ωB97M-V//ωB97X-D3(BJ) run on gaseous ClCO, name: chloroformyl radical finished: Cl 3p share of the extra electron's orbital in the fragmented anion = 95 %, root-mean-square radius of the extra electron's orbital in the fragmented anion = 1.3 Å